Calculated properties

| Compound | Symmetry | System | Functional | Remark | Result |
|---|---|---|---|---|---|
| iridium silicide IrSi | Pnma | free-standing 1.94 nm thick (100) film, 21-atomic-layer slab, both surfaces Si-terminated, unrelaxed spacing of 1.00 Å to the subsurface Ir layer, T = 300 K, transport along [001] | r²SCAN | not checked against measurements | ballistic conductance per width (Fermi level shifted by -0.2 eV) 10.3 G₀/nm; ballistic conductance per width (Fermi level shifted by -0.1 eV) 9.84 G₀/nm; ballistic conductance per width (Fermi level shifted by +0.1 eV) 8.83 G₀/nm; ballistic conductance per width (Fermi level shifted by +0.2 eV) 10.1 G₀/nm |
| adsorbed N2H4 → adsorbed NH2NH + adsorbed H on Rh(111) bearing 2.5 Me-amd ligands per nm² | - | 1.57 nm² cell, Me-amd: N,N'-dimethylacetamidinate | r2SCAN+rVV10//rev-vdW-DF2 | the same calculation in rev-vdW-DF2 missed its lab check on clean surfaces' barriers; the slab's lower magnetic state isn't used | activation barrier from the adsorbed reactant 0.80 eV; reverse activation barrier from the separately adsorbed products 1.32 eV |
| aqueous reaction C2H12O4Si4 (SMILES C[Si]1(C)O[SiH2]O[SiH2]O[SiH2]O1) + HF → SiF(CH3)2(OSiH2OSiH2OSiH2OH) | - | solutes in molecular (undissociated) form, 1 M in pure water, implicit solvation only | LC-ωPBE-D3(BJ)/SMD//B3LYP-D4 | checked against only a few measurements; the continuum hydrates HF too weakly | Gibbs energy of reaction at 25 °C -4.1 kJ/mol |
| α-cristobalite SiO2(101) surface with 4.9 single silanols/nm² | - | etch step (*NH)2(*O)SiF + HF(g) + NH3(g) → (*NH)2SiF2 + *OH + NH3(g) (HF breaking the Si-O back bond, with NH3 as the proton's relay; NH in place of two of the site's O neighbours), A_cell = 1.63 nm² | HSE06-D3(BJ)//r2SCAN+rVV10 with a ωB97M-V cluster correction | r2SCAN+rVV10 missed its lab check on barriers; a higher saddle may lie on the way; the products lie above the transition state; the saddle covers only a later part of the step | transition-state energy (relative to the separated reactants) -0.36 eV |
| single Au adatom at a close-packed step of Nb(110) | - | - | transition-state theory on PBEsol | the same calculation in r2SCAN+rVV10 missed its lab check on barriers; the prefactor is assumed, and may be tenfold off | rate per path of descending the step by exchange (25 °C) 0.015 s⁻¹; rate per path of descending the step by exchange (100 °C) 8.8 s⁻¹; rate per path of descending the step by exchange (250 °C) 12000 s⁻¹; rate per path of descending the step by exchange (400 °C) 690000 s⁻¹ |
| ordered AlSb0.5As0.5 | P-4m2 | point defect Zn_i, chemically ordered alloy, elemental reservoirs (Δμi = 0 for all species) | rev-vdW-DF2 with HSE06 band edges | a lower state may be missing; not checked against measurements | formation energy with Fermi level in mid gap 1.54 eV; most stable charge with Fermi level in mid gap 1 e |
| Al2O3-on-GaN heterostructure with (0001) substrate orientation | - | N vacancy with added F (charge 0; 0.4 Å into the GaN from the interface at the Ga face (0001) of GaN; nearest its centre are F at 0.0 Å, Ga at 1.9 Å and Ga at 2.0 Å) in a stack | PBEsol on HSE06 geometries | atoms' shifts narrowly missed their lab check; one small model of the interface; the glass has partly ordered | initial-state Ga 2p binding-energy shift caused by the defect (one atom 1.9 Å from the defect's centre) 0.41 eV; initial-state Ga 2p binding-energy shift caused by the defect (one atom 2.0 Å from the defect's centre) 0.53 eV; initial-state O 1s binding-energy shift caused by the defect (one atom 2.4 Å from the defect's centre) -0.10 eV; initial-state O 1s binding-energy shift caused by the defect (one atom 2.5 Å from the defect's centre) -0.09 eV; initial-state Ga 2p binding-energy shift caused by the defect (one atom 2.5 Å from the defect's centre) 0.12 eV; initial-state Al 2p binding-energy shift caused by the defect (one atom 2.7 Å from the defect's centre) 0.04 eV |
| Al(Me-amd)(C2H5)2 adsorbed on Al/Cu-terminated η2-CuAl(001) (axes b < c < a) | - | Me-amd: N,N'-dimethylacetamidinate | rev-vdW-DF2 | this method missed its lab check on binding energies | harmonic free energy of adsorption at 10 Pa (200 °C) -0.13 eV; harmonic free energy of adsorption at 10 Pa (300 °C) 0.24 eV; harmonic free energy of adsorption at 10 Pa (400 °C) 0.60 eV |
| inverse spinel Zn2SnO4 | P4_122 | point defect Ti_Zn, 4a site, CN = 6 (O), d_avg = 2.13 Å | r²SCAN | the spin is unsure | unpaired electrons (charge +2) 0.0; unpaired electrons (charge +1) 1 |
| bare a-Al2O3 surface | - | surface O atom (bonded to 2 Al, and to Si of the adsorbate; 0.2 Å above the adsorbate-free surface's top heavy atom) beside reacted SiMe3(NMe2) (split into C4H12NSi (on Al and O) and CH3 (on Al)), adsorption density 0.90 nm⁻² | r2SCAN on r2SCAN+rVV10 geometries | one small patch, and a learned potential made the glass; other products may be lower | Bader charge of O (ground state) -1.66 e; Bader charge of O (with the core hole, counting its charge) -0.95 e |
| gaseous GaMe2(SiMe3) | - | name: dimethyl(trimethylsilyl)gallium | binary-encounter-Bethe (BEB) theory on G0W0 levels//ωB97X-D3(BJ) | not checked against measurements | total electron-impact ionization cross section at 70 eV 23.7 Å²; total electron-impact ionization cross section at 100 eV 22.7 Å²; total electron-impact ionization cross section at 200 eV 17.7 Å²; total electron-impact ionization cross section at 500 eV 10.4 Å²; total electron-impact ionization cross section at 1000 eV 6.35 Å² |
| freestanding (001)-oriented Hf0.5Zr0.5O2 thin film 6 cation layers thick, cut from the ferroelectric orthorhombic Pca2_1 phase | - | polar axis c, Hf and Zr in alternating planes, 1×2 cell, with 2 OH⁻ on the positive face and 2 H⁺ on the negative face, doped with 2 Lu for Hf and 1 O vacancy per 53 Å² cell, dopants in the outermost cation layer at the positive face | PBEsol on r2SCAN+rVV10 geometries | not checked against measurements; includes a lasting rearrangement of the host | solution energy (taking up bixbyite Lu2O3 and giving off monoclinic HfO2) -0.093 eV per Lu |